Calculated properties

Compound, Case, Theory, Force pulling the SiHCl fragment back toward the surface at 12.81 fs [eV/Å], Force pulling the SiHCl fragment back toward the surface at 25.02 fs [eV/Å], Force pulling the SiHCl fragment back toward the surface at 40.3 fs [eV/Å], Force pulling the SiHCl fragment back toward the surface at 60.1 fs [eV/Å], Force pulling the SiHCl fragment back toward the surface at 97.5 fs [eV/Å], Force pulling the SiHCl fragment back toward the surface at 143.7 fs [eV/Å]
Si(100)(2×1) with H–Si–Si–H dimers after taking up 2.5 × 10¹⁴ HCl/cm², "recoil ejection of SiHCl from the surface, kick along the outward normal to the group SiHCl as a whole, which has 2 Si-Si bonds to the surface and whose Si lies 3.12 Å below the highest atom, 1.18 nm² cell at 0 K, one trajectory after a recoil of 7.115 eV", r²SCAN molecular dynamics, 3.09, 3.61, 3.53, 2.60, 0.25, 0.03